Computed values

| Formula | Symmetry | System | Theory | Remark | Result |
|---|---|---|---|---|---|
| ordered Mg0.5Hg0.5S | P3m1 | S antisite on the Hg site | HSE06 | - | transition level above valence band (+2/+1) 0.75 eV; transition level below conduction band (+2/+1) 0.97 eV; transition level above valence band (+1/0) 0.91 eV; transition level below conduction band (+1/0) 0.82 eV; transition level above valence band (0/-2) 1.49 eV; transition level below conduction band (0/-2) 0.24 eV |
| NaIO2F2 | Cmcm | (111) surface, ending in half a plane of NaF2 over O | r2SCAN | - | surface energy 0.30 J/m2 |
| Ba3SrZn2W2O12 | R3m | self-trapped electron | r2SCAN | - | trapping energy 0.46 eV; level below conduction band 1.37 eV; distortion energy 0.91 eV |
| ErMoB4 | Pbam | (100) surface plane, terminated by B (out of ErMoB), with B, ErMo (out of ErMoB) and B beneath, from the bulk band edges | r2SCAN | 4f levels left out | electron affinity 4.25 eV |
| Pb4O(BO3)(PO4) | P2_1/c | - | r²SCAN with HSE06 band edges | - | p type limit above valence band 1.20 eV |
| TiGe2O6 | C2/c | substitutional Al impurity at the Ge site | r²SCAN with HSE06 band edges | - | emission width at 300 K (electron capture at charge 0) 0.75 eV |
| Fe3PdN | Pm-3m | (100) surface, ending in Fe2N over FePd | r2SCAN | - | work function 4.15 eV |
| alpha-Al4SiC4 | - | substitutional Mg impurity at the Al site, Wyckoff 2b, x = 1/3, y = 2/3, z = 0.3, at the chemical potential limit most favourable to the defect | r²SCAN with HSE06 band edges | further charges may be stable | formation energy with Fermi level in mid gap 0.20 eV |
| monoclinic HfO2 | - | H in an interstitial position adjacent to a vacant Hf site | HSE06 | the host may rearrange around v_Hf–H_i(-5); v_Hf–H_i(-5) may not be converged; v_Hf(-4) may not be converged | binding energy (positive if they attract) (v_Hf(-4) + H_i(-1) → v_Hf–H_i(-5)) 0.02 eV |
| SrRhPdBi2 | P2_1/m | (100) surface plane, Bi-terminated, with SrPdBi beneath | r²SCAN+rVV10 | - | outer atoms move out from slab middle (Bi) 0.09 Å |
| ordered CdTe0.5Se0.5 | I-42d | substitutional F impurity at the Te site, growth conditions most conducive to defect formation | r²SCAN+rVV10 with HSE06 band edges | - | formation energy with Fermi level in mid gap 1.06 eV |
| ordered ZnSe0.5S0.5 | P3m1 | (01-12) surface plane, terminated by half a plane of Zn, with Se beneath, from the bulk band edges | HSE06 | - | electron affinity 3.77 eV |